Calculated properties

formula  symmetry  case  method  calculated band-gap energy [eV]
RbGaSbH  P3m1, no. 156  -  HSE06 hybrid DFT  1.35
CsKNa2Te2  P-3m1  -  DFT-LDA  1.71
IrPt  -  (001) surface slab, thickness ~8 Å, Rh replacing the outermost Ir atoms  HISS  0.00
VSiSb(100) surface  P4/nmm, no. 129  5.3 Å thick layer  PBEsol+DMFT  0.00
Mn$_3$B$_2$(101) surface  P4/mbm, no. 127  5.1 Å thick layer  HISS  0.00
Ti$_6$Ru$_5$Ir(001) surface  Immm, no. 71  12.9 Å thick layer  HISS  0.00
BeZnGe$_2$As$_4$  I$\bar{4}$2m, no. 121  -  optPBE-vdW  0.00
BaInTaO$_5$  -  (110) surface slab, ≈11-Å-thick layer with the outermost Ba substituted by Pb, indices in the ordered crystal's lattice basis  HSE06 hybrid DFT  4.20
SrMgZn(101) surface  P4/nmm, no. 129  7.9 Å thick layer  HSE06 hybrid DFT  0.00
InAl$_2$B$_2$As$_5$(010) surface  Cm, no. 8  3.8 Å thick layer  HISS  2.20
La2Ni2O5  P42/m  -  WC  0.68
MgCd$_2$Zn$_2$S$_5$(010) surface  Cm, no. 8  7.9 Å thick layer  r2SCAN meta-GGA  2.73